We ran r²SCAN on interstitial Be at the In core of the 30° Shockley partial in indium phosphide (F$\bar{4}$3m) (Burgers vector 1/6⟨112⟩, line along ⟨110⟩, glide plane (111), core structure: glide set, with its core atoms paired along the line, one defect per 16.7 Å of line) (remark: not checked against measurements; includes the potential of a charged line, which depends on the cell) and found that its Fermi level above the bulk VBM at which the defect at the core changes between charge states +2 and 0 is 0.82 eV.